Computed values

ReRuSiP [P2$_1$] was studied in r2SCAN, where its E$_{form}$ equals -0.4 eV/atom. Within r2SCAN, Li2CoTe2 [Pmma] is found to have a largest site-resolved magnetic moment of 2.20 μB, a saturation magnetisation μ_0M_s of 0.00 T and an energy of the lowest non-ferromagnetic order relative to the ferromagnetic state of -80 meV per magnetic atom. Within r2SCAN+rVV10, IrSCl$_3$ [C2] is found to have a ρ$_{calc}$ of 4.51 g/cm³, an energy relative to the most stable decomposition products of 11 meV/atom and an E$_{coh}$ per atom of 3.55 eV/atom. RhO(OH) [P2$_1$2$_1$2$_1$] was studied in r2SCAN, where its ρ$_{calc}$ equals 6.89 g/cm³ and its E$_{coh}$ per atom equals 4.38 eV/atom.